First-principles data

PBE+D3 gives Hg1 Pb1 S1 Se1 (#25) (at p = 6 GPa) a N(E) within ~0.2 eV of EF of 0.206 states/eV per atom and an average band velocity magnitude at EF of 7.719 10⁵ m/s.
PBE gives In1 Sb1 a B0 of 37 GPa. Experiment gives In1 Sb1 (F-43m) a bulk modulus of 46.9 GPa.
PBE gives Au1 Br2 Cl1 Na2 (#156) a mh* (harmonic average over directions) of 1.394 m_e.
PBE predicts that Cr1 Fe1 La1 O4 (#160) (at the lattice parameters of LuFeCrO₄) has a N(E) within ~0.2 eV of EF of 0.539 states/eV per atom, a near-EF spin polarization of -47.10 % and a largest local spin magnetic moment μ_spin of 3.684 μB.